{"compound": "HfAuAl", "space_group": "P63/mmc, no. 194", "method": "PBEsol", "lowest zone-center optical phonon frequency (negative if imaginary) [1/cm]": -74.06}
{"compound": "Nb2Ru", "space_group": "P-3m1, no. 164", "system": "under 8 GPa pressure", "method": "HISS", "calculated band gap [eV]": 0.00}
{"compound": "CuAgIn", "space_group": "Cc, no. 9", "method": "r2SCAN", "Ag–neighbour distance averaged over the 12 closest atoms [Å]": 2.964, "Cu–neighbour distance averaged over the 12 closest atoms [Å]": 2.914}
{"compound": "Zn3Al", "space_group": "C2/m, no. 12", "method": "PBEsol", "remark": "without LO-TO splitting", "maximum zone-center phonon frequency (no LO-TO splitting) [1/cm]": 284}
{"compound": "KIrTe2", "space_group": "P63/mmc, no. 194", "method": "r2SCAN", "hole effective mass (harmonic mean over directions) [m₀]": 0.714}
{"compound": "CuAlCOCl4", "space_group": "P-1, no. 2", "system": "[100] axis strained uniaxially by -0.5%", "method": "LDA", "calculated band gap [eV]": 3.62}
{"compound": "CsClF6", "space_group": "R-3, no. 148", "method": "PBEsol", "K_0 [GPa]": 10}
{"compound": "Ba2CoAuN", "space_group": "P4/mmm", "system": "at 1.5 GPa", "method": "PET-OMat-S (machine-learned potential)", "lowest zone-center optical phonon frequency (negative if imaginary) [1/cm]": 41.92}
{"compound": "MgHgZn2Se4", "space_group": "P3m1, no. 156", "method": "PET-OMat-S (machine-learned potential)", "K_0 [GPa]": 48}
{"compound": "GaAl4PAs4", "space_group": "Imm2", "method": "r2SCAN", "E_f [eV per atom]": -0.61}
{"compound": "MgSn2Se2Te", "space_group": "P3m1, no. 156", "method": "optB86b-vdW", "density of states within about 0.2 eV of the Fermi energy [states/eV per atom]": 0.021}
{"compound": "D022-Mn3Ga", "space_group": "I4/mmm", "system": "+2% uniaxial strain along [001]", "method": "r2SCAN", "net magnetization [μB/atom]": 0.51, "observed": "unstrained Mn3Ga (D022, I4/mmm): saturation moment per atom = 0.26 μB"}